With r2SCAN+rVV10, we obtain for monoclinic P21/c HfO₂ co-doped with Ga (12.5%) and Ta (12.5%) on the cation sublattice (stress-free, one quasi-random Hf24Ga4Ta4O64 cell) a beta angle of the monoclinic unit cell of 98.6 degrees and a volume/cation of 33.56 Å3.

With r2SCAN+rVV10, we obtain for Ho-doped monoclinic Hf₀.₅Zr₀.₅O₂ (P21/c) with Ho on 6.25% of cation sites and charge-compensating vacancies on 1.56% of O sites (stress-free, one quasi-random Hf15Zr15Ho2O63 cell) a beta angle of the monoclinic unit cell of 99.2 degrees and a volume/cation of 35.12 Å3.

With r2SCAN+rVV10, we obtain for monoclinic ZrO₂ (P21/c) with 3.12% of its metal sites occupied by Si and 1.56% of its O sites empty, the vacancies being uncompensated (stress-free, one quasi-random Zr31SiO63 cell) a beta angle of the monoclinic unit cell of 99.2 degrees and a volume/cation of 34.94 Å3.

With r2SCAN+rVV10, we obtain for m-HfO₂ (space group P21/c) with substitutional Y at 6.25% of cation sites and F at 3.12% of anion sites (stress-free, one quasi-random Hf30Y2O62F2 cell) a beta angle of the monoclinic unit cell of 99.2 degrees and a volume/cation of 34.70 Å3.

With r2SCAN+rVV10, we obtain for m-HfO₂ (space group P21/c) with substitutional Sc at 6.25% of cation sites and F at 3.12% of anion sites (stress-free, one quasi-random Hf30Sc2O62F2 cell) a beta angle of the monoclinic unit cell of 99.3 degrees and a volume/cation of 34.28 Å3.

Calculations on monoclinic (P21/c) HfO2 (clamped to the polar phase's (101) plane at -1% biaxial strain, in its own lowest orientation) with r2SCAN+rVV10 (remark: the monoclinic phase is strongly distorted) yield a beta angle of the monoclinic unit cell of 95.0 degrees, a volume/cation of 34.99 Å3 and a mean biaxial stress (tension positive) of 1.0 GPa.

Calculations on Y-doped monoclinic HfO₂ (P21/c) with Y on 6.25% of cation sites and charge-compensating vacancies on 1.56% of O sites (clamped to the polar phase's (001) plane at 0% biaxial strain, in its own lowest orientation, one quasi-random Hf30Y2O63 cell) with r2SCAN+rVV10 yield a beta angle of the monoclinic unit cell of 98.6 degrees, a volume/cation of 34.36 Å3 and a mean biaxial stress (tension positive) of -0.9 GPa.

Calculations on Sr-doped monoclinic ZrO₂ (P21/c) with Sr on 9.38% of cation sites and charge-compensating vacancies on 4.69% of O sites (stress-free, one quasi-random Zr29Sr3O61 cell) with r2SCAN+rVV10 yield a beta angle of the monoclinic unit cell of 98.4 degrees and a volume/cation of 35.95 Å3.

With r2SCAN+rVV10, we obtain for Lu-doped monoclinic ZrO₂ (P21/c) with Lu on 18.8% of cation sites and charge-compensating vacancies on 4.69% of O sites (stress-free, one quasi-random Zr26Lu6O61 cell) (remark: the monoclinic phase is strongly distorted) a beta angle of the monoclinic unit cell of 98.1 degrees and a volume/cation of 35.46 Å3.

Calculations on La-doped monoclinic Hf₀.₅Zr₀.₅O₂ (P21/c) with La on 6.25% of cation sites and charge-compensating vacancies on 1.56% of O sites (stress-free, one quasi-random Hf15Zr15La2O63 cell) with r2SCAN+rVV10 yield a beta angle of the monoclinic unit cell of 98.6 degrees and a volume/cation of 35.14 Å3.

With r2SCAN+rVV10, we obtain for monoclinic P21/c HfO₂ co-doped with Al (6.25%) and P (6.25%) on the cation sublattice (stress-free, one quasi-random Hf28Al2P2O64 cell) a beta angle of the monoclinic unit cell of 100.4 degrees and a volume/cation of 34.16 Å3.

With r2SCAN+rVV10, we obtain for monoclinic (P21/c) HfO2 with La on 3.12% of the cation sites and Nb on 3.12% of the cation sites (stress-free, one quasi-random Hf30LaNbO64 cell) a beta angle of the monoclinic unit cell of 99.0 degrees and a volume/cation of 34.50 Å3.